Relaxed structures from a DFT study of Fe on Ga's site next to Ge on Ga's site in GaN (P63mc)

They can include metastable forms and reference structures, such as a clean host or a free molecule. Learned potentials proposed many of the starting structures, and made any amorphous part.

A periodic cell (FeGa148GeN150, charge +1, net moment 5 μB), relaxed in HSE06:
300
Lattice="15.9242 0 0 -7.9621 13.7908 0 0 0 15.534" pbc="T T T"
Fe -0.001 1.825 -0.001
Ga 3.195 1.836 0.007
Ga 6.372 1.839 0
Ga 9.551 1.839 0
Ga 12.728 1.836 0.007
Ga -1.612 4.611 -0.002
Ga 4.783 4.599 0.002
Ga 7.962 4.598 -0.001
Ga 11.14 4.599 0.002
Ga -3.192 7.36 0.002
Ga -0.001 7.363 0.005
Ga 3.19 7.36 0.002
Ga 6.371 7.355 0
Ga 9.552 7.355 0
Ga -4.778 10.111 -0.001
Ga -1.594 10.115 0
Ga 1.592 10.115 0
Ga 4.777 10.111 -0.001
Ga 7.962 10.109 0
Ga -6.368 12.859 0.004
Ga -3.184 12.87 0
Ga -0.001 12.871 -0.001
Ga 3.183 12.87 0
Ga 6.367 12.859 0.004
N -1.587 4.593 1.94
N 1.586 4.593 1.94
N -0.001 1.842 1.952
N 3.185 1.838 1.953
N 6.369 1.839 1.952
N 9.554 1.839 1.952
N 12.738 1.838 1.953
N 4.774 4.596 1.951
N 7.962 4.596 1.951
N 11.149 4.596 1.951
N -3.184 7.353 1.952
N -0.001 7.354 1.952
N 3.183 7.353 1.952
N 6.369 7.354 1.952
N 9.554 7.354 1.952
N -4.777 10.112 1.951
N -1.593 10.112 1.951
N 1.592 10.112 1.951
N 4.776 10.112 1.951
N 7.962 10.113 1.952
N -6.37 12.871 1.953
N -3.186 12.871 1.951
N -0.001 12.871 1.951
N 3.185 12.871 1.952
N 6.369 12.871 1.953
Ga 1.597 0.915 2.591
Ga 4.78 0.917 2.59
Ga 7.962 0.918 2.588
Ga 11.143 0.917 2.59
Ga 14.326 0.915 2.591
Ga -0.001 3.68 2.597
Ga 3.185 3.676 2.589
Ga 6.37 3.677 2.589
Ga 9.553 3.677 2.589
Ga 12.738 3.676 2.589
Ga -1.593 6.437 2.588
Ga 1.592 6.437 2.588
Ga 4.778 6.436 2.589
Ga 7.962 6.435 2.588
Ga 11.145 6.436 2.589
Ga -3.185 9.194 2.589
Ga -0.001 9.196 2.589
Ga 3.184 9.194 2.589
Ga 6.369 9.193 2.589
Ga 9.554 9.193 2.589
Ga -4.776 11.95 2.59
Ga 4.775 11.95 2.59
Ga 7.962 11.949 2.591
Ga -1.592 11.952 2.588
Ga 1.591 11.952 2.588
N 1.592 0.919 4.543
N 4.776 0.919 4.542
N 7.961 0.919 4.541
N 11.147 0.919 4.542
N 14.331 0.919 4.543
N -0.001 3.678 4.544
N 3.183 3.677 4.54
N 6.369 3.677 4.541
N 9.554 3.677 4.541
N 12.74 3.677 4.54
N -1.593 6.434 4.539
N 1.592 6.434 4.54
N 4.776 6.435 4.542
N 7.962 6.435 4.541
N 11.147 6.435 4.541
N -3.185 9.193 4.541
N -0.001 9.192 4.542
N 3.184 9.193 4.541
N 6.369 9.193 4.541
N 9.554 9.193 4.541
N -4.778 11.951 4.542
N -1.593 11.951 4.54
N 1.592 11.951 4.541
N 4.777 11.951 4.542
N 7.962 11.952 4.543
Ga -0.001 1.836 5.175
Ga 3.186 1.838 5.178
Ga 6.37 1.838 5.177
Ga 9.553 1.838 5.177
Ga 12.737 1.838 5.178
Ga -1.595 4.598 5.178
Ga 1.594 4.598 5.178
Ga 4.778 4.597 5.176
Ga 7.962 4.597 5.176
Ga 11.145 4.597 5.176
Ga -3.186 7.355 5.176
Ga -0.001 7.355 5.176
Ga 3.185 7.355 5.176
Ga 6.37 7.355 5.176
Ga 9.553 7.355 5.176
Ga -4.778 10.112 5.177
Ga -1.593 10.113 5.176
Ga 1.592 10.113 5.176
Ga 4.777 10.112 5.177
Ga 7.961 10.112 5.176
Ga -6.37 12.869 5.178
Ga -3.185 12.87 5.177
Ga -0.001 12.871 5.176
Ga 3.184 12.87 5.177
Ga 6.368 12.869 5.178
N -0.001 1.838 7.132
N 3.184 1.839 7.133
N 6.369 1.839 7.13
N 9.554 1.839 7.13
N 12.739 1.839 7.133
N -1.594 4.597 7.133
N 1.593 4.597 7.133
N 4.776 4.596 7.131
N 7.961 4.597 7.13
N 11.147 4.596 7.131
N -3.185 7.354 7.131
N -0.001 7.354 7.132
N 3.183 7.354 7.131
N 6.369 7.355 7.13
N 9.554 7.355 7.13
N -4.778 10.113 7.13
N -1.593 10.113 7.13
N 1.592 10.113 7.13
N 4.777 10.113 7.13
N 7.961 10.113 7.13
N -6.37 12.872 7.133
N -3.186 12.871 7.13
N -0.001 12.871 7.13
N 3.184 12.871 7.13
N 6.369 12.872 7.133
Ga 1.593 0.918 7.763
Ga 4.779 0.918 7.763
Ga 7.961 0.919 7.764
Ga 11.144 0.918 7.763
Ga 14.33 0.918 7.763
Ga -0.001 3.677 7.75
Ga 3.187 3.677 7.763
Ga 6.37 3.677 7.764
Ga 9.553 3.677 7.764
Ga 12.736 3.677 7.763
Ga -1.594 6.438 7.763
Ga 1.593 6.438 7.763
Ga 4.778 6.436 7.763
Ga 7.961 6.436 7.764
Ga 11.145 6.436 7.763
Ga -3.186 9.195 7.764
Ga -0.001 9.196 7.763
Ga 3.184 9.195 7.764
Ga 6.369 9.193 7.764
Ga 9.554 9.193 7.764
Ga 7.961 11.95 7.764
Ga -4.777 11.951 7.764
Ga -1.592 11.952 7.764
Ga 1.591 11.952 7.764
Ga 4.776 11.951 7.764
N 1.588 0.923 9.727
N 4.776 0.92 9.719
N 7.961 0.919 9.718
N 11.147 0.92 9.719
N 14.335 0.923 9.727
N -0.001 3.678 9.714
N 3.181 3.679 9.726
N 6.368 3.678 9.719
N 9.555 3.678 9.719
N 12.742 3.679 9.726
N -1.592 6.432 9.726
N 1.591 6.432 9.726
N 4.777 6.436 9.718
N 7.961 6.436 9.718
N 11.146 6.436 9.718
N -3.185 9.193 9.719
N -0.001 9.193 9.718
N 3.184 9.193 9.719
N 6.369 9.194 9.718
N 9.554 9.194 9.718
N -4.779 11.953 9.72
N -1.593 11.952 9.718
N 1.592 11.952 9.718
N 4.778 11.953 9.72
N 7.961 11.952 9.719
Ga -0.001 1.844 10.33
Ga -1.591 4.596 10.327
Ga 1.589 4.596 10.327
Ga 3.189 1.837 10.35
Ga 6.37 1.839 10.352
Ga 9.553 1.839 10.352
Ga 12.734 1.837 10.35
Ga 4.78 4.6 10.351
Ga 7.962 4.598 10.352
Ga 11.143 4.599 10.351
Ga -3.189 7.357 10.35
Ga -0.001 7.36 10.351
Ga 3.188 7.357 10.351
Ga 6.37 7.356 10.352
Ga 9.553 7.356 10.352
Ga -4.779 10.113 10.352
Ga -1.594 10.115 10.352
Ga 1.592 10.115 10.352
Ga 4.778 10.113 10.352
Ga 7.961 10.111 10.353
Ga -6.371 12.868 10.35
Ga -3.185 12.87 10.353
Ga -0.001 12.871 10.353
Ga 3.183 12.87 10.353
Ga 6.37 12.868 10.35
N 3.184 1.84 12.306
N 6.368 1.84 12.306
N 9.555 1.84 12.306
N 12.739 1.84 12.306
N -0.001 1.909 12.329
N -1.538 4.566 12.324
N 1.537 4.566 12.324
N 4.763 4.597 12.307
N 7.962 4.597 12.307
N 11.16 4.597 12.307
N -3.179 7.344 12.307
N 3.178 7.344 12.307
N -0.001 7.355 12.307
N 6.367 7.354 12.307
N 9.556 7.354 12.307
N -4.779 10.113 12.307
N -1.594 10.112 12.306
N 1.593 10.112 12.306
N 4.777 10.113 12.307
N 7.961 10.115 12.307
N -6.378 12.883 12.307
N -3.188 12.872 12.307
N -0.001 12.871 12.307
N 3.186 12.872 12.307
N 6.377 12.883 12.307
Ga 4.784 0.915 12.944
Ga 7.961 0.919 12.943
Ga 11.139 0.915 12.944
Ge -0.001 3.686 12.937
Ga 6.369 3.677 12.943
Ga 9.554 3.677 12.943
Ga 4.779 6.437 12.946
Ga 7.961 6.436 12.943
Ga 11.144 6.437 12.946
Ga -3.186 9.195 12.942
Ga -0.001 9.203 12.944
Ga 3.184 9.195 12.942
Ga 6.37 9.193 12.944
Ga 9.553 9.193 12.944
Ga 7.962 11.949 12.946
Ga -4.778 11.952 12.943
Ga -1.593 11.952 12.943
Ga 1.592 11.952 12.943
Ga 4.777 11.952 12.943
Ga 1.613 0.915 12.95
Ga 14.31 0.915 12.95
Ga 3.198 3.663 12.951
Ga 12.725 3.663 12.952
Ga -1.588 6.456 12.952
Ga 1.586 6.456 12.952
N -0.001 3.704 14.813
N 1.604 0.912 14.893
N 4.78 0.92 14.896
N 7.962 0.919 14.895
N 11.143 0.92 14.896
N 14.319 0.912 14.893
N 3.183 3.676 14.895
N 6.368 3.678 14.895
N 9.555 3.678 14.895
N 12.74 3.676 14.895
N -1.593 6.439 14.895
N 1.592 6.439 14.895
N 4.776 6.435 14.897
N 7.962 6.435 14.896
N 11.147 6.435 14.897
N -3.185 9.193 14.894
N -0.001 9.194 14.895
N 3.184 9.193 14.894
N 6.369 9.193 14.896
N 9.554 9.193 14.896
N -4.777 11.949 14.895
N 4.776 11.949 14.895
N -1.593 11.952 14.895
N 1.592 11.952 14.895
N 7.962 11.951 14.897
Ga 1.611 4.611 15.532

A periodic cell (FeGa148GeN150, net moment 4 μB), relaxed in HSE06:
300
Lattice="15.9242 0 0 -7.9621 13.7908 0 0 0 15.534" pbc="T T T"
Ga 6.373 1.84 0
Ga 9.534 1.854 0.009
Ga -1.567 4.602 0.001
Ga 7.952 4.603 0
Ga 11.129 4.598 0.006
Ga -3.188 7.359 0.003
Ga 3.185 7.357 -0.002
Ga 6.368 7.357 -0.001
Ga 9.552 7.356 -0.001
Ga -4.775 10.109 0.001
Ga 4.776 10.107 0
Ga -0.003 12.87 0.001
Ga 3.19 12.856 0.004
Ga 6.359 12.875 0.001
N 12.733 1.836 1.881
N 1.592 4.598 1.949
N -0.002 7.353 1.949
N 0.006 1.83 2.037
N 3.192 1.837 1.955
N 6.374 1.839 1.953
N 9.553 1.841 1.954
N -1.592 4.594 1.951
N 4.777 4.597 1.952
N 7.961 4.598 1.953
N 11.145 4.594 1.952
N -3.186 7.353 1.955
N 3.185 7.356 1.952
N 6.369 7.356 1.952
N 9.554 7.353 1.951
N -4.776 10.109 1.954
N -1.593 10.112 1.952
N 1.592 10.114 1.95
N 4.776 10.112 1.953
N 7.961 10.114 1.951
N -6.365 12.865 1.956
N -3.183 12.87 1.952
N 0.001 12.871 1.953
N 3.185 12.872 1.951
N 6.365 12.869 1.951
Ga 1.592 0.92 2.593
Ga 4.776 0.919 2.587
Ga 7.956 0.917 2.592
Ga 11.133 0.911 2.586
Ga 14.364 0.913 2.586
Ga 0.009 3.659 2.588
Ga 3.181 3.674 2.583
Ga 6.366 3.678 2.588
Ga 9.548 3.681 2.594
Ga 12.744 3.692 2.582
Ga -1.591 6.434 2.588
Ga 1.592 6.43 2.584
Ga 4.776 6.435 2.587
Ga 7.96 6.437 2.589
Ga 11.146 6.44 2.59
Ga -3.185 9.193 2.59
Ga -0.001 9.191 2.586
Ga 3.184 9.191 2.589
Ga 6.37 9.194 2.588
Ga 9.554 9.195 2.587
Ga 1.588 11.948 2.589
Ga 4.78 11.948 2.591
Ga -4.777 11.951 2.588
Ga -1.595 11.95 2.588
Ga 7.967 11.954 2.586
N 4.781 0.918 4.542
N 7.964 0.919 4.543
N 11.149 0.922 4.53
N 14.315 0.916 4.542
N 3.184 3.677 4.541
N 6.37 3.677 4.541
N 9.553 3.678 4.542
N 12.737 3.669 4.528
N -1.595 6.435 4.54
N 1.592 6.437 4.54
N 4.777 6.436 4.54
N 7.961 6.436 4.542
N 11.146 6.434 4.541
N -3.185 9.192 4.542
N 0 9.193 4.539
N 3.184 9.194 4.541
N 6.369 9.194 4.541
N 9.553 9.193 4.541
N -4.775 11.949 4.543
N 4.775 11.95 4.541
N -1.591 11.951 4.541
N 1.592 11.953 4.541
N 7.96 11.953 4.541
N 1.601 0.913 4.556
N -0.001 3.686 4.552
Ga 0.001 1.838 5.16
Ga 3.186 1.838 5.178
Ga 6.368 1.839 5.178
Ga 9.553 1.839 5.177
Ga 12.739 1.837 5.184
Ga -1.59 4.596 5.175
Ga 1.592 4.597 5.178
Ga 4.775 4.596 5.175
Ga 7.959 4.598 5.179
Ga 11.146 4.596 5.175
Ga -3.185 7.355 5.177
Ga 0 7.354 5.175
Ga 3.184 7.354 5.175
Ga 6.368 7.355 5.177
Ga 9.553 7.355 5.178
Ga -4.777 10.112 5.177
Ga -1.592 10.112 5.177
Ga 1.591 10.112 5.177
Ga 4.776 10.111 5.178
Ga 7.961 10.114 5.176
Ga -6.368 12.87 5.18
Ga -3.185 12.871 5.177
Ga -0.001 12.87 5.178
Ga 3.185 12.87 5.175
Ga 6.368 12.87 5.178
N -0.002 1.837 7.122
N 3.186 1.839 7.132
N 6.37 1.839 7.131
N 9.554 1.838 7.129
N 12.736 1.839 7.133
N -1.597 4.597 7.129
N 1.592 4.598 7.132
N 4.778 4.598 7.128
N 7.962 4.597 7.131
N 11.146 4.596 7.127
N -3.187 7.354 7.13
N -0.001 7.355 7.128
N 3.184 7.356 7.129
N 6.369 7.355 7.13
N 9.554 7.355 7.131
N -4.778 10.112 7.13
N -1.593 10.113 7.13
N 1.591 10.114 7.13
N 4.776 10.114 7.131
N 7.961 10.112 7.13
N -6.37 12.868 7.133
N -3.185 12.871 7.13
N 0 12.871 7.131
N 3.184 12.872 7.128
N 6.368 12.87 7.131
Ga 1.59 0.92 7.762
Ga 4.776 0.919 7.766
Ga 7.96 0.919 7.766
Ga 11.144 0.918 7.766
Ga 14.335 0.92 7.763
Ga -0.001 3.674 7.761
Ga 3.185 3.677 7.764
Ga 6.368 3.678 7.766
Ga 9.553 3.678 7.765
Ga 12.737 3.679 7.764
Ga -1.593 6.436 7.764
Ga 1.592 6.436 7.764
Ga 4.776 6.435 7.765
Ga 7.961 6.437 7.766
Ga 11.146 6.436 7.765
Ga -3.186 9.194 7.765
Ga -0.001 9.193 7.766
Ga 3.184 9.193 7.766
Ga 6.369 9.194 7.766
Ga 9.553 9.194 7.766
Ga -4.778 11.951 7.766
Ga -1.594 11.951 7.766
Ga 1.592 11.951 7.766
Ga 4.777 11.952 7.766
Ga 7.962 11.951 7.766
N 1.59 0.92 9.716
N 4.778 0.918 9.718
N 7.962 0.92 9.72
N 11.143 0.918 9.72
N 14.331 0.92 9.717
N -0.002 3.676 9.717
N 3.186 3.678 9.714
N 6.369 3.678 9.719
N 9.553 3.678 9.721
N 12.735 3.679 9.716
N -1.594 6.437 9.717
N 1.591 6.438 9.716
N 4.776 6.436 9.718
N 7.961 6.436 9.72
N 11.145 6.435 9.72
N -3.186 9.194 9.718
N -0.001 9.194 9.719
N 3.184 9.195 9.719
N 6.369 9.195 9.719
N 9.553 9.194 9.719
N -4.777 11.951 9.718
N -1.593 11.952 9.72
N 1.592 11.953 9.721
N 4.775 11.953 9.721
N 7.96 11.952 9.718
Ga 12.738 1.839 10.339
Ga -1.594 4.598 10.348
Ga 1.594 4.597 10.348
Ga 0.001 1.838 10.362
Ga 3.183 1.839 10.353
Ga 6.366 1.839 10.355
Ga 9.552 1.839 10.354
Ga 4.775 4.597 10.355
Ga 7.958 4.598 10.354
Ga 11.145 4.598 10.355
Ga -3.186 7.356 10.353
Ga -0.001 7.354 10.355
Ga 3.183 7.355 10.354
Ga 6.367 7.356 10.354
Ga 9.553 7.357 10.355
Ga -4.778 10.114 10.355
Ga -1.594 10.113 10.355
Ga 1.591 10.112 10.355
Ga 4.776 10.113 10.354
Ga 7.961 10.115 10.356
Ga -6.37 12.872 10.353
Ga -3.187 12.872 10.356
Ga -0.002 12.871 10.354
Ga 3.184 12.871 10.356
Ga 6.37 12.872 10.354
N -0.004 1.837 12.318
N 3.188 1.841 12.299
N 6.371 1.84 12.308
N 9.554 1.839 12.314
N 12.73 1.842 12.293
N -1.607 4.599 12.3
N 1.598 4.601 12.293
N 4.777 4.598 12.307
N 7.961 4.598 12.308
N 11.146 4.596 12.315
N -3.188 7.356 12.306
N -0.003 7.353 12.308
N 3.185 7.357 12.306
N 6.368 7.357 12.308
N 9.553 7.355 12.309
N -4.778 10.112 12.307
N -1.594 10.113 12.308
N 1.591 10.115 12.309
N 4.776 10.115 12.307
N 7.96 10.115 12.309
N -6.37 12.867 12.3
N -3.186 12.872 12.309
N -0.001 12.872 12.309
N 3.184 12.877 12.317
N 6.368 12.874 12.308
Ga 4.774 0.921 12.946
Ga 7.957 0.918 12.942
Ga 11.149 0.925 12.924
Ga 14.321 0.923 12.936
Ga 0.002 3.691 12.943
Ga 3.181 3.676 12.943
Ga 6.366 3.678 12.943
Ga 9.548 3.681 12.942
Ga 12.739 3.672 12.921
Ga -1.596 6.435 12.943
Ga 1.593 6.433 12.944
Ga 4.775 6.436 12.944
Ga 7.959 6.438 12.943
Ga 11.146 6.439 12.942
Ga -3.187 9.195 12.944
Ga -0.002 9.192 12.943
Ga 3.184 9.193 12.944
Ga 6.369 9.195 12.943
Ga 9.554 9.197 12.944
Ga -4.78 11.952 12.947
Ga -1.596 11.952 12.944
Ga 1.589 11.952 12.942
Ga 4.78 11.951 12.945
Ga 7.965 11.957 12.943
Ga 1.6 0.914 12.962
N 1.67 0.872 14.879
N 4.801 0.918 14.897
N 7.974 0.919 14.897
N 14.189 0.918 14.884
N 11.173 0.955 14.919
N 12.729 3.611 14.916
N 3.185 3.678 14.895
N 6.37 3.679 14.897
N 9.549 3.68 14.898
N -0.009 3.765 14.854
N -1.612 6.438 14.896
N 1.599 6.449 14.895
N 4.779 6.438 14.897
N 7.961 6.437 14.896
N 11.149 6.424 14.898
N -3.185 9.19 14.897
N -0.001 9.194 14.897
N 3.184 9.197 14.896
N 6.37 9.196 14.897
N 9.552 9.193 14.898
N -4.767 11.933 14.898
N 4.771 11.943 14.898
N -1.589 11.95 14.897
N 1.596 11.962 14.897
N 7.954 11.966 14.897
Ga 3.189 1.829 15.529
Ge 12.731 1.827 15.524
Fe 0.027 1.862 15.519
Ga 1.583 4.597 15.524
Ga 4.771 4.596 15.531
Ga -0.001 7.35 15.527
Ga -1.594 10.112 15.532
Ga 1.592 10.112 15.531
Ga 7.96 10.122 15.531
Ga -6.357 12.876 15.532
Ga -3.186 12.871 15.53

A periodic cell (FeGa148GeN150, charge +1, net moment 5 μB), relaxed in DD-r2SCAN (18.4% exact exchange):
300
Lattice="15.8551 0 0 -7.9275 13.7309 0 0 0 15.4707" pbc="T T T"
Fe -0.001 1.818 0
Ga 3.182 1.828 0.008
Ga 6.345 1.831 0.001
Ga 9.509 1.831 0.001
Ga 12.672 1.828 0.008
Ga -1.606 4.593 0
Ga 1.604 4.593 0
Ga 4.762 4.58 0.002
Ga 7.927 4.578 -0.001
Ga 11.092 4.58 0.002
Ga -3.178 7.329 0.003
Ga -0.001 7.331 0.006
Ga 3.177 7.329 0.003
Ga 6.343 7.324 0.001
Ga 9.511 7.324 0.001
Ga -4.757 10.067 0
Ga -1.587 10.071 0
Ga 1.585 10.071 0
Ga 4.756 10.067 0
Ga 7.927 10.066 0.001
Ga -6.34 12.803 0.005
Ga -3.17 12.814 0
Ga -0.001 12.816 -0.001
Ga 3.169 12.814 0
Ga 6.338 12.803 0.004
N -0.001 1.834 1.949
N 3.171 1.83 1.946
N 6.341 1.831 1.944
N 9.512 1.831 1.944
N 12.683 1.83 1.946
N -1.58 4.574 1.933
N 1.579 4.574 1.933
N 4.754 4.576 1.944
N 7.927 4.577 1.943
N 11.1 4.576 1.944
N -3.171 7.321 1.944
N -0.001 7.323 1.944
N 3.169 7.321 1.944
N 6.341 7.322 1.944
N 9.513 7.322 1.944
N -4.757 10.068 1.943
N -1.586 10.069 1.943
N 1.585 10.069 1.943
N 4.755 10.068 1.943
N 7.927 10.069 1.944
N -6.342 12.815 1.945
N -3.172 12.816 1.944
N -0.001 12.816 1.943
N 3.171 12.816 1.944
N 6.341 12.815 1.945
Ga 1.59 0.911 2.583
Ga 4.759 0.914 2.581
Ga 7.927 0.915 2.579
Ga 11.094 0.914 2.581
Ga 14.264 0.911 2.583
Ga -0.001 3.664 2.589
Ga 3.171 3.66 2.579
Ga 6.342 3.661 2.579
Ga 9.512 3.661 2.579
Ga 12.682 3.66 2.579
Ga -1.586 6.41 2.579
Ga 1.585 6.41 2.579
Ga 4.757 6.408 2.58
Ga 7.927 6.407 2.578
Ga 11.097 6.408 2.58
Ga -3.171 9.155 2.579
Ga -0.001 9.156 2.58
Ga 3.17 9.155 2.579
Ga 6.341 9.153 2.579
Ga 9.513 9.153 2.579
Ga -4.755 11.898 2.58
Ga -1.586 11.9 2.578
Ga 1.584 11.9 2.578
Ga 4.754 11.898 2.58
Ga 7.927 11.898 2.581
N 1.586 0.915 4.526
N 4.755 0.916 4.524
N 7.927 0.916 4.523
N 11.098 0.916 4.524
N 14.268 0.915 4.526
N -0.001 3.663 4.528
N 3.168 3.662 4.522
N 6.341 3.662 4.523
N 9.513 3.662 4.523
N 12.685 3.662 4.522
N -1.586 6.406 4.522
N 1.585 6.406 4.522
N 4.755 6.407 4.523
N 7.927 6.407 4.522
N 11.099 6.407 4.523
N -3.171 9.153 4.523
N -0.001 9.153 4.523
N 3.17 9.153 4.523
N 6.341 9.154 4.523
N 9.513 9.154 4.523
N -4.757 11.9 4.524
N -1.586 11.9 4.522
N 1.585 11.9 4.522
N 4.756 11.9 4.524
N 7.927 11.901 4.525
Ga -0.001 1.828 5.156
Ga 3.172 1.831 5.158
Ga 6.342 1.831 5.156
Ga 9.511 1.831 5.156
Ga 12.682 1.831 5.158
Ga -1.589 4.579 5.158
Ga 1.587 4.579 5.158
Ga 4.757 4.577 5.156
Ga 7.927 4.577 5.156
Ga 11.097 4.577 5.156
Ga -3.172 7.324 5.156
Ga -0.001 7.324 5.156
Ga 3.171 7.324 5.156
Ga 6.342 7.323 5.156
Ga 9.512 7.323 5.156
Ga -4.757 10.069 5.156
Ga -1.586 10.07 5.156
Ga 1.585 10.07 5.156
Ga 4.756 10.069 5.156
Ga 7.927 10.068 5.156
Ga -6.342 12.813 5.158
Ga -3.171 12.815 5.157
Ga -0.001 12.815 5.156
Ga 3.17 12.815 5.157
Ga 6.341 12.813 5.158
N -0.001 1.83 7.104
N 3.17 1.832 7.105
N 6.341 1.831 7.102
N 9.512 1.831 7.102
N 12.684 1.832 7.105
N -1.587 4.578 7.105
N 1.586 4.578 7.105
N 4.755 4.577 7.102
N 7.927 4.577 7.101
N 11.099 4.577 7.102
N -3.171 7.323 7.103
N -0.001 7.322 7.104
N 3.17 7.323 7.103
N 6.341 7.323 7.101
N 9.512 7.323 7.101
N -4.757 10.069 7.102
N -1.586 10.069 7.101
N 1.585 10.069 7.101
N 4.756 10.069 7.102
N 7.927 10.069 7.101
N -6.343 12.816 7.104
N -3.172 12.816 7.102
N -0.001 12.816 7.101
N 3.171 12.816 7.102
N 6.341 12.816 7.104
Ga 1.586 0.914 7.733
Ga 4.758 0.914 7.733
Ga 7.927 0.915 7.733
Ga 11.096 0.914 7.733
Ga 14.268 0.914 7.733
Ga -0.001 3.662 7.721
Ga 3.173 3.662 7.733
Ga 6.343 3.661 7.733
Ga 9.511 3.661 7.733
Ga 12.681 3.662 7.733
Ga -1.587 6.411 7.733
Ga 1.586 6.411 7.733
Ga 4.757 6.409 7.732
Ga 7.927 6.408 7.733
Ga 11.096 6.409 7.732
Ga -3.172 9.155 7.733
Ga -0.001 9.157 7.732
Ga 3.171 9.155 7.733
Ga 6.342 9.154 7.733
Ga 9.512 9.154 7.733
Ga -4.756 11.899 7.734
Ga -1.586 11.901 7.733
Ga 1.584 11.901 7.733
Ga 4.755 11.899 7.734
Ga 7.927 11.898 7.733
N 1.581 0.919 9.688
N 4.755 0.916 9.679
N 7.927 0.916 9.679
N 11.098 0.916 9.679
N 14.272 0.919 9.688
N -0.001 3.663 9.675
N 3.167 3.663 9.687
N 6.34 3.662 9.68
N 9.514 3.662 9.68
N 12.687 3.663 9.687
N -1.585 6.405 9.687
N 1.584 6.405 9.687
N 4.756 6.408 9.679
N 7.927 6.408 9.679
N 11.098 6.408 9.679
N -3.171 9.153 9.68
N -0.001 9.154 9.679
N 3.17 9.153 9.68
N 6.341 9.154 9.679
N 9.512 9.154 9.679
N -4.758 11.902 9.68
N -1.586 11.901 9.679
N 1.585 11.901 9.679
N 4.757 11.901 9.68
N 7.927 11.9 9.679
Ga -0.001 1.836 10.29
Ga 3.175 1.829 10.309
Ga 6.343 1.831 10.311
Ga 9.511 1.831 10.311
Ga 12.679 1.829 10.309
Ga -1.584 4.577 10.286
Ga 1.583 4.577 10.286
Ga 4.759 4.58 10.309
Ga 7.927 4.578 10.311
Ga 11.095 4.58 10.309
Ga -3.176 7.325 10.309
Ga -0.001 7.329 10.309
Ga 3.174 7.325 10.309
Ga 6.343 7.324 10.311
Ga 9.511 7.324 10.311
Ga -4.758 10.069 10.311
Ga -1.587 10.071 10.311
Ga 1.585 10.071 10.311
Ga 4.757 10.069 10.311
Ga 7.927 10.068 10.311
Ga -6.344 12.812 10.309
Ga -3.171 12.815 10.311
Ga -0.001 12.816 10.312
Ga 3.17 12.815 10.311
Ga 6.342 12.812 10.309
N 3.171 1.833 12.256
N 6.341 1.833 12.256
N 9.513 1.833 12.256
N 12.683 1.833 12.256
N -0.001 1.901 12.28
N -1.532 4.547 12.273
N 1.53 4.547 12.273
N 4.742 4.578 12.257
N 7.927 4.578 12.257
N 11.111 4.578 12.257
N -3.166 7.312 12.257
N -0.001 7.323 12.257
N 3.165 7.312 12.257
N 6.34 7.322 12.257
N 9.514 7.322 12.257
N -4.758 10.07 12.257
N -1.587 10.068 12.256
N 1.586 10.068 12.256
N 4.757 10.07 12.257
N 7.927 10.071 12.257
N -6.35 12.827 12.256
N -3.174 12.816 12.257
N -0.001 12.816 12.257
N 3.173 12.816 12.257
N 6.349 12.827 12.256
Ga 1.606 0.91 12.897
Ga 4.763 0.912 12.892
Ga 7.927 0.916 12.891
Ga 11.09 0.912 12.892
Ga 14.247 0.91 12.897
Ga 3.184 3.648 12.899
Ga 12.67 3.648 12.899
Ge -0.001 3.671 12.885
Ga 6.342 3.662 12.891
Ga 9.512 3.662 12.891
Ga -1.581 6.429 12.9
Ga 1.58 6.429 12.9
Ga 4.758 6.41 12.894
Ga 7.927 6.409 12.891
Ga 11.095 6.41 12.894
Ga -3.172 9.155 12.89
Ga -0.001 9.163 12.892
Ga 3.171 9.155 12.89
Ga 6.342 9.154 12.892
Ga 9.512 9.154 12.892
Ga -4.757 11.9 12.891
Ga -1.586 11.901 12.891
Ga 1.585 11.901 12.891
Ga 4.756 11.9 12.891
Ga 7.927 11.897 12.894
N 1.601 0.907 14.832
N 4.759 0.916 14.836
N 7.927 0.916 14.835
N 11.094 0.916 14.835
N 14.253 0.907 14.832
N -0.001 3.692 14.753
N 3.169 3.66 14.835
N 6.34 3.662 14.834
N 9.513 3.662 14.834
N 12.685 3.661 14.835
N -1.587 6.412 14.835
N 1.585 6.412 14.835
N 4.755 6.407 14.836
N 7.927 6.408 14.835
N 11.099 6.407 14.836
N -3.171 9.153 14.834
N -0.001 9.154 14.835
N 3.17 9.153 14.834
N 6.341 9.153 14.836
N 9.513 9.153 14.836
N -4.756 11.897 14.834
N -1.586 11.9 14.835
N 1.585 11.9 14.835
N 4.755 11.897 14.834
N 7.927 11.9 14.837
